With DFT-LDA, we obtain for a (11-20) slab of BaRhBiO6 (space group P312, no. 149) (d_slab = 8.1 Å) an ionization potential (IP) of 6.0 eV. With SOGGA, we obtain for a (0001) slab of Mo2Cr (space group P-3m1, no. 164) (d_slab = 10.6 Å) a computed bandgap of 0.0 eV.